First-principles data

When a neutral Te-on-Cd antisite defect (Te_Cd) (site 1 of 4) in ZnCd2S2Te (space group P3m1) (36-atom cell, from the pure elements) is calculated with HSE (remark: doubtful: it includes the strain energy of another functional's geometry), the ΔEf is 3.01 eV.
When a neutral Hf vacancy defect (Vac_Hf) in AlNb2HfC2 (space group P63/mmc) (48-atom cell, from the pure elements) is calculated with HSE (remark: doubtful: it includes the strain energy of another functional's geometry), the ΔEf is 6.58 eV.
We ran HSE on a neutral Hf vacancy (next to 4 C and 2 N) in HfZrCN (space group I-4m2) (32-atom cell, from the pure elements) (remark: doubtful: it includes the strain energy of another functional's geometry) and found that its ΔEf is 6.62 eV.
When a neutral Pt vacancy defect (Vac_Pt) in SnPtTi6 (space group Pm-3) (32-atom cell, from the pure elements) is calculated with r²SCAN, the ΔEf is 5.71 eV.